Simulation summary

F dopant at the O site of amorphous In-Zn-O with cation ratio In:Zn = 2:1, O site originally coordinated by three In at 2.09, 2.22 and 2.25 Å and one Zn at 2.47 Å / HSE06 (relaxed in HSE06) (remark: a learned potential made the glass; not checked against measurements; one site in one model; includes a lasting rearrangement of the glass) / energy change on filling the oxygen vacancy from ½F$_2$ (charge 0 before and +1 after, Fermi level at the conduction band edge, negative if favourable) -4.31 eV / energy change on filling the oxygen vacancy from ½F$_2$ (charge +2 before and +1 after, Fermi level at the conduction band edge, negative if favourable) -2.91 eV
one F atom replacing one O atom in a-InGaZnO$_4$ at a reduced density of 5.53 g/cm³, O site originally coordinated by four In atoms at 2.13, 2.16, 2.22 and 2.34 Å / HSE06 (relaxed in HSE06) (remark: a learned potential made the glass; not checked against measurements; one site in one model) / energy change on filling the oxygen vacancy from ½F$_2$ (charge 0 before and +1 after, Fermi level at the conduction band edge, negative if favourable) -3.99 eV / energy change on filling the oxygen vacancy from ½F$_2$ (charge +2 before and +1 after, Fermi level at the conduction band edge, negative if favourable) -5.29 eV
Cl_O defect in a-In-Ga-Zn-O with a cation ratio of In:Ga:Zn = 2:1:1, site-averaged / DD-PBE0 (remark: a learned potential made the glass; not checked against measurements) / energy change on filling the oxygen vacancy from ½Cl$_2$ (charge 0 before and +1 after, Fermi level at the conduction band edge, negative if favourable) -1.29 eV / energy change on filling the oxygen vacancy from ½Cl$_2$ (charge +2 before and +1 after, Fermi level at the conduction band edge, negative if favourable) -2.16 eV
F_O defect in a-In-Ga-Zn-O with a cation ratio of In:Ga:Zn = 1:1:2, O site originally coordinated by two Ga at 1.80 and 1.88 Å and one Zn at 1.96 Å / HISS (remark: a learned potential made the glass; not checked against measurements; one site in one model) / energy change on filling the oxygen vacancy from ½F$_2$ (charge 0 before and +1 after, Fermi level at the conduction band edge, negative if favourable) -3.97 eV / energy change on filling the oxygen vacancy from ½F$_2$ (charge +2 before and +1 after, Fermi level at the conduction band edge, negative if favourable) -4.56 eV
Cl dopant at the O site of amorphous In-Zn-O with cation ratio In:Zn = 5:1, first shell of the O site before the defect is introduced: Zn at 1.93 Å, In at 2.10 and 2.14 Å / HSE06 (relaxed in HSE06) (remark: a learned potential made the glass; not checked against measurements; one site in one model) / energy change on filling the oxygen vacancy from ½Cl$_2$ (charge 0 before and +1 after, Fermi level at the conduction band edge, negative if favourable) -2.80 eV / energy change on filling the oxygen vacancy from ½Cl$_2$ (charge +2 before and +1 after, Fermi level at the conduction band edge, negative if favourable) -1.38 eV
N_O defect in a-In-Ga-Zn-O with a cation ratio of In:Ga:Zn = 1:3:2, O site originally coordinated by two Ga at 1.82 and 1.88 Å and one Zn at 1.94 Å / DD-PBE0 (remark: a learned potential made the glass; not checked against measurements, and a related check on crystals missed; one site in one model) / energy change on filling the oxygen vacancy from ½N$_2$ (charge 0 before and -1 after, Fermi level at the conduction band edge, negative if favourable) -0.41 eV / energy change on filling the oxygen vacancy from ½N$_2$ (charge +2 before and -1 after, Fermi level at the conduction band edge, negative if favourable) -2.74 eV
F on O's site in amorphous In-Ga-Zn oxide (In:Ga:Zn = 3:1:2), at an O site originally bonded to In at 2.07 Å, In at 2.13 Å, In at 2.15 Å / r2SCAN (remark: a learned potential made the glass; not checked against measurements; one site in one model) / energy change on filling the oxygen vacancy from ½F$_2$ (charge 0 before and +1 after, Fermi level at the conduction band edge, negative if favourable) -5.52 eV / energy change on filling the oxygen vacancy from ½F$_2$ (charge +2 before and +1 after, Fermi level at the conduction band edge, negative if favourable) -4.20 eV
N dopant at the O site of amorphous Ga-Zn-O with cation ratio Ga:Zn = 2:1, O site originally coordinated by two Ga at 1.83 and 1.94 Å and one Zn at 2.09 Å / HSE06 (relaxed in HSE06) (remark: a learned potential made the glass; not checked against measurements, and a related check on crystals missed; one site in one model) / energy change on filling the oxygen vacancy from ½N$_2$ (charge 0 before and -1 after, Fermi level at the conduction band edge, negative if favourable) -0.21 eV / energy change on filling the oxygen vacancy from ½N$_2$ (charge +2 before and -1 after, Fermi level at the conduction band edge, negative if favourable) -1.64 eV
F_O defect in a-In-Ga-Zn-O with a cation ratio of In:Ga:Zn = 3:2:1, O site, originally CN = 4 with r(Ga–O) = 1.88, 1.89 Å and r(In–O) = 2.25, 2.29 Å / r2SCAN (remark: a learned potential made the glass; not checked against measurements; one site in one model) / energy change on filling the oxygen vacancy from ½F$_2$ (charge 0 before and +1 after, Fermi level at the conduction band edge, negative if favourable) -4.60 eV / energy change on filling the oxygen vacancy from ½F$_2$ (charge +2 before and +1 after, Fermi level at the conduction band edge, negative if favourable) -4.68 eV
N on O's site in amorphous In-Ga-Zn oxide (In:Ga:Zn = 10:1:1), mean over sites / DD-PBE0 (remark: a learned potential made the glass; not checked against measurements, and a related check on crystals missed; the sites that gave a value needn't be typical) / energy change on filling the oxygen vacancy from ½N$_2$ (charge 0 before and -1 after, Fermi level at the conduction band edge, negative if favourable) 0.69 eV / energy change on filling the oxygen vacancy from ½N$_2$ (charge +2 before and -1 after, Fermi level at the conduction band edge, negative if favourable) 0.40 eV
F dopant at the O site of amorphous In-Ga-O with cation ratio In:Ga = 1:2, at an O site originally bonded to Ga at 1.79 Å, Ga at 1.83 Å / HISS (remark: a learned potential made the glass; not checked against measurements; one site in one model) / energy change on filling the oxygen vacancy from ½F$_2$ (charge 0 before and +1 after, Fermi level at the conduction band edge, negative if favourable) -3.37 eV / energy change on filling the oxygen vacancy from ½F$_2$ (charge +2 before and +1 after, Fermi level at the conduction band edge, negative if favourable) -6.65 eV
N on O's site in amorphous In-Ga-Zn oxide (In:Ga:Zn = 2:1:3), at an O site originally bonded to Zn at 1.94 Å, Zn at 1.97 Å, In at 2.12 Å, In at 2.27 Å / DD-PBE0 (remark: a learned potential made the glass; not checked against measurements, and a related check on crystals missed; one site in one model) / energy change on filling the oxygen vacancy from ½N$_2$ (charge 0 before and -1 after, Fermi level at the conduction band edge, negative if favourable) 0.45 eV / energy change on filling the oxygen vacancy from ½N$_2$ (charge +2 before and -1 after, Fermi level at the conduction band edge, negative if favourable) 0.09 eV